* Ba<sub>2</sub>NpSe<sub>4</sub> (space group Pbam): r²SCAN+rVV10 magnetic moment per atom 0.43 μ_B/atom
* Sr<sub>2</sub>ZrTaO<sub>6</sub> (space group C2/m): r²SCAN magnetic moment per atom 0.00 μ_B/atom
* Sc3Fe2Zn (space group P4/mmm): r²SCAN magnetic moment per atom 0.51 μ_B/atom
* LaAmBr4 (space group C2/c): r²SCAN+rVV10 magnetic moment per atom 0.00 μ_B/atom
* Ca<sub>8</sub>InGa<sub>2</sub> (space group Immm): r²SCAN magnetic moment per atom 0.05 μ_B/atom
* antiperovskite Co<sub>3</sub>SnC: r²SCAN magnetic moment per atom 0.58 μ_B/atom
* FeCr(PO4)2 (space group P21/m): r²SCAN+U magnetic moment per atom 0.00 μ_B/atom
* MgCoRh<sub>2</sub> (space group P4/mmm): r²SCAN magnetic moment per atom 0.95 μ_B/atom
* Na<sub>3</sub>Y<sub>3</sub>MoO<sub>8</sub> (space group C2/m): r²SCAN+U magnetic moment per atom 0.00 μ_B/atom
* GdScO<sub>3</sub> (space group P6<sub>3</sub>/mmc): r²SCAN magnetic moment per atom 0.00 μ_B/atom
* T′-phase Eu<sub>2</sub>CuO<sub>4</sub>: r²SCAN+U magnetic moment per atom 0.00 μ_B/atom
* VCoAl2 (space group P4/mmm): r²SCAN magnetic moment per atom 0.00 μ_B/atom